Compound & Space group & Case & Functional & Remark & Result \\
\hline
monoclinic ZnAs2 & - & Pt dopant on a Zn site (Pt_Zn) (site 2 of 2), 1/8 substitution & hybrid DFT (HSE06) & - & computed electronic gap between occupied and empty levels 0.108 eV \\
tetragonal Co2 Mo1 Pt1 & #119 & - & DFT (PBEsol) & - & computed band gap 0.00 eV \\
orthorhombic Cr1 Mo1 & #65 & (010) surface, slab thickness = 12.8 Å & DFT (PBEsol) & - & surface energy 3.04 J m-2 \\
VHf2Se2S4 & C2/m & - & DFT (r2SCAN) & - & magnetic moment per atom 0.12 μ_B/atom \\
trigonal Ag1 In1 Sr1 & #157 & Li dopant on an Ag site (Li_Ag) (next to 3 In and 6 Sr), 1/9 substitution & SevenNet-l3i5 (machine-learned potential) & - & energy of substitution 0.30 eV \\
monoclinic Ba3 Bi4 Sc2 & #12 & neutral Ba vacancy defect (Vac_Ba) (3-fold site), 27-atom supercell, referenced to the pure elements & SevenNet-0 (machine-learned potential) & - & formation enthalpy 2.89 eV \\
hexagonal As1 Bi1 K6 & #187 & (11-20) surface, slab thickness = 14.9 Å & r2SCAN+D3(BJ)+SOC & doubtful: it includes the strain energy of another functional's geometry & surface energy 0.34 J m-2 \\
Sr3V2AsO7 & Cm & far pair & LDA+U & doubtful: the moment doesn't fit the electron count, so bands are partly filled on this k-mesh & net spin magnetization integrated over the cell 1.5 μB; largest single-site spin moment (m_max) 0.324 μB \\